Computed values

compound & case & theory & remark & fraction of the bulk out-of-plane polarization retained at the center of the film [%] \\
\hline
short-circuited ZrN(111)/ZrO2(001)/ZrN(111) capacitor with a polar Pca2_1 film and N-terminated electrodes & 8 cation planes thick, rock-salt ZrN strained to fit the film, single domain, polarization counted from cubic fluorite & r2SCAN+rVV10 & not checked against measurements; the electrode is strained by up to 6.2%; an electrode reconstructed; an interface reacted & 85 \\